Computed values

HSE06@PBE gives nitratine (NaNO3) [R-3c] a calculated bandgap of 5.19 eV. r²SCAN gives AlGaSc₂N₄ [Imm2] a calculated bandgap of 1.17 eV. SCAN gives MgSrLi₈B₄O₁₂ [P2/m] a calculated bandgap of 5.05 eV. DFT-LDA predicts that Fe2Co3Ni [P3m1] (+3% biaxial strain in the (11-20) plane, other dimensions held) has a calculated bandgap of 0.00 eV. Experimentally, TaO2F (Pm-3m) has an optical gap of 4.1 eV (powder, diffuse reflectance). GW (G₀W₀@PBE) gives TaO₂F (tantalum dioxyfluoride) [P4/mmm] a calculated bandgap of 3.00 eV. GGA-PBEsol predicts that NbTa₅N₆ [P-6] (+2.4% strain applied along the [11-20] axis) has a calculated bandgap of 0.00 eV. In the lab, BaTiO3 (P4mm) shows a band gap of 3.1 eV (undoped, approximate). GW (G₀W₀@PBEsol) predicts that tetragonal BaTiO3 [P4mm] (+1.5% biaxial strain in the (001) plane) has a calculated bandgap of 3.30 eV. GW (G₀W₀@PBE) predicts that Al₄TeSeS₂ [Pm] has a calculated bandgap of 2.48 eV. GGA-PBEsol gives V₃TiO₆ [R3] (biaxially strained by +1% in the (0001) plane, cell otherwise fixed) a calculated bandgap of 0.00 eV. GGA-PBEsol predicts that a nanosheet of ordered GeS₀.₅Se₀.₅ (biaxially strained in plane by -1.2%) has a calculated bandgap of 1.13 eV. HSE predicts that MoHfS₄ [Pm] has a calculated bandgap of 0.00 eV. GGA-PBEsol gives ordered Ga₀.₇₅Al₀.₂₅P [Pmm2] (shear strain of +2.25% between the [100] and [010] directions) a calculated bandgap of 1.34 eV.